Within r²SCAN, the (110) surface of tetragonal TaWGe2Si2 in P4/mmm (4.6 Å thick) is found to have a surface energy of 1.9 J/m².
A neutral Rh vacancy in Rh3Sn7 in Im-3m (40-atom cell) was studied in r2SCAN+SOC, where its density of states within about 0.4 eV of the Fermi level equals 0.406 states/eV per atom.
Neutral Ar in an interstitial position in rhombohedral BaHf4S8 (barium hafnium sulfide) in R-3m (26-atom host supercell) was studied in r²SCAN, where its density of states within about 0.4 eV of the Fermi level equals 0.321 states/eV per atom.
The (11-20) surface of hexagonal close-packed Sn (10.1 Å thick) was studied in rVV10 (remark: doubtful: it includes the strain energy of another functional's geometry), where its surface energy equals 0.6 J/m². Experimentally, Sn (phase not stated) has a mean surface energy of 0.685 J/m² (at high temperature, zero creep).